When Pt2InGa3 (space group Pmc21) is calculated with r²SCAN, the imaginary part of the interband dielectric function at 0.5 eV is 98, the imaginary part of the interband dielectric function at 0.75 eV is 62, the imaginary part of the interband dielectric function at 1 eV is 36, the imaginary part of the interband dielectric function at 1.25 eV is 25, the imaginary part of the interband dielectric function at 1.5 eV is 23 and the imaginary part of the interband dielectric function at 2 eV is 17. When K2YPaS4 (space group P2/m) is calculated with r2SCAN+rVV10, the theoretical band gap in the presence of spin-orbit coupling is 0.00 eV. When Sr4MgIn3 (space group R-3m) is calculated with r²SCAN (remark: metallic, and in good metals electrons carry most of the heat), the B/G is 1.52, the longitudinal elastic wave velocity (vl) is 3.48 km/s, the shear sound velocity is 2.06 km/s, the Debye-averaged speed of sound is 2.28 km/s, the Debye temperature is 210 K and the theoretical minimum κL is 0.40 W/(m K). We ran r²SCAN on Ag2AlSn (space group P4/mmm) and found that its worst-axis resistivity scaling figure of merit ρ0 × λ is 15.6 ×10⁻¹⁶ Ω m². When LaCo3Cr4O12 (space group Im-3) is calculated with r2SCAN+U, the Cr 3d PDOS per atom integrated over occupied states is 4.1, the Cr 3d-band center vs. VBM (occupied states) is -2.45 eV, the O 2p PDOS per atom integrated over occupied states is 5.0 and the O 2p-band center vs. VBM (occupied states) is -3.73 eV. When Sc2Nb3Si3 (space group Amm2) is calculated with r²SCAN, the color coordinate L* is 78, the colour parameter a* is 0.00, the b* is 5 and the CIELAB chroma C* is 5. We ran r2SCAN+rVV10 on La2Pt2Bi (space group P4/mbm) and found that its La 5d PDOS per atom integrated over occupied states is 2.1, its centroid of the occupied La 5d PDOS (EF = 0) is -2.93 eV, its La 4f PDOS per atom integrated over occupied states is 0.2, its centroid of the occupied La 4f PDOS (EF = 0) is -2.20 eV, its Pt 5d PDOS per atom integrated over occupied states is 9.0 and its centroid of the occupied Pt 5d PDOS (EF = 0) is -3.20 eV. We ran r²SCAN on GdAlO3 (space group Pm-3m) and found that its shear modulus G is 153 GPa, its elastic modulus is 373 GPa, its Poisson's ratio ν is 0.22, its volumetric mass density is 7.58 g/cc, its B is 222 GPa and its universal anisotropy is 0.06. In the lab, GdAlO3 (perovskite, Pnma) shows a shear modulus of 120 GPa (isotropic aggregate), a density of 7.44 g/cm³ (from unit-cell volume) and a bulk modulus of 203 GPa (adiabatic aggregate value). When In8Se (space group I4/mmm) is calculated with r²SCAN, the worst-axis resistivity scaling figure of merit ρ0 × λ is 15.4 ×10⁻¹⁶ Ω m². We ran r²SCAN on Ca3Ag5Al6 (space group Pmmn) and found that its average net Bader charge per Ca atom is 1.38 e, its average net Bader charge per Ag atom is -1.63 e and its average net Bader charge per Al atom is 0.67 e. We ran r²SCAN on Ag6ZnSb (space group P-1) and found that its formation enthalpy is 0.1 eV per atom. When CaIn3Sn (space group Cmcm) is calculated with r²SCAN, the absorption cross section per unit volume of a small sphere in water from 400 to 700 nm is 9.0 μm²/μm³ and the absorption cross section per unit volume of a small sphere in water from 700 to 1350 nm is 2.8 μm²/μm³. When Li6Sn2O7 (space group P-1) is calculated with r2SCAN shifted to the HSE06 gap, the direct optical absorption onset E_onset at 1 μm⁻¹ is 4.87 eV, the theoretical onset–gap separation (E_onset − E_gap) is 0.23 eV, the direct optical absorption onset E_onset at 10 μm⁻¹ is 5.65 eV, the direct contribution to the absorption coefficient at 589 nm is 0.00 per μm and the η_max of an ideal 0.5 μm thick solar cell (direct transitions only) is 0.0 %. When Rb2K3TlF6 (space group C2/m) is calculated with r²SCAN, the electron effective mass for density of states calculations is 6.1 m_e, the effective density of states in the conduction band at 300 K is 3.7e+20 per cm³, the energy separation between the two lowest conduction bands is 1.32 eV, the hole effective mass mh* is 5.7 m_e, the hole DOS mass mdh is 7.5 m_e and the effective density of states for holes at T = 300 K is 5.2e+20 per cm³. When K2CuNbSe4 (space group Fddd) is calculated with r2SCAN+rVV10, the compression modulus is 23 GPa. We ran r2SCAN+U on LaY3Mo4O14 (space group P-1) and found that its average atomic basin volume of lanthanum from Bader analysis is 17.2 Å³, its average atomic basin volume of yttrium from Bader analysis is 12.4 Å³, its average atomic basin volume of molybdenum from Bader analysis is 11.0 Å³ and its average atomic basin volume of oxygen from Bader analysis is 12.9 Å³.